First-principles data

r2SCAN+D3(BJ) run on BAsH₅Br (Cmc2₁, orthorhombic) (remark: doubtful) finished: direction-averaged hole mass mh (harmonic mean) = 3.172 m0
r2SCAN meta-GGA run on CsRbNaYCl6 (F-43m), -1.6% biaxial strain in the (001) plane (remark: doubtful) finished: direction-averaged hole mass mh (harmonic mean) = 1.702 m0
mBJ run on Sr₂ZrO₂S₂ (I4/mmm, tetragonal) finished: direction-averaged hole mass mh (harmonic mean) = 0.666 m0, median photon energy hν for optical transitions = 7.538 eV
mBJ run on strontium lanthanum tin oxide (SrLa₂SnO₆) (R3, rhombohedral), (0001) in-plane biaxial strain of -1% (remark: doubtful) finished: direction-averaged hole mass mh (harmonic mean) = 2.198 m0
MGGAC run on yttrium niobium oxide (YNbO₄) (P4̄m2, tetragonal) finished: direction-averaged hole mass mh (harmonic mean) = 1.412 m0
WC run on lead lutetium oxide (Pb₂Lu₂O₅) (P4/mmm, tetragonal), in the unit cell of Ba₂Lu₂O₅ finished: direction-averaged hole mass mh (harmonic mean) = 0.535 m0
TASK run on GeIBr (C2/m) (remark: doubtful) finished: direction-averaged hole mass mh (harmonic mean) = 1.622 m0
r2SCAN+D3(BJ) run on C3H3BrN2S3 (P21/m), -0.5% biaxial strain in the (001) plane finished: direction-averaged hole mass mh (harmonic mean) = 2.501 m0
MGGAC run on 3R-LaCuO₂, (101̄0) in-plane biaxial strain of +1.6% (remark: doubtful) finished: direction-averaged hole mass mh (harmonic mean) = 3.123 m0
DFT-LDA run on barium cadmium oxide (Ba₃CdO₄) (Cmmm, orthorhombic) (remark: doubtful) finished: direction-averaged hole mass mh (harmonic mean) = 0.826 m0
DFT-LDA run on Li5PS (P4/mmm) finished: direction-averaged hole mass mh (harmonic mean) = 0.421 m0
GGA-PBEsol run on Cs₂AlGaC₄O₁₂ (P1̄, triclinic) (remark: doubtful) finished: direction-averaged hole mass mh (harmonic mean) = 4.815 m0
r2SCAN meta-GGA run on Na₂BaSrB₂O₆ (Cm, monoclinic), (100) in-plane biaxial strain of -1% (remark: doubtful) finished: direction-averaged hole mass mh (harmonic mean) = 2.124 m0
GGA-PBEsol run on KNaBeGeBr₆ (R3, rhombohedral) finished: direction-averaged hole mass mh (harmonic mean) = 2.621 m0
MS0 run on Pb2InNbO6 (Fm-3m) (remark: doubtful) finished: direction-averaged hole mass mh (harmonic mean) = 1.633 m0
DFT-LDA run on ScHSSe (Cmc2₁, orthorhombic), (010) in-plane biaxial strain of +3% (remark: doubtful) finished: direction-averaged hole mass mh (harmonic mean) = 0.648 m0